Simulation summary

r²SCAN gives Mg3MoPt12 (space group P4/mmm) a net magnetic moment μ of 0.0 Bohr magnetons per atom.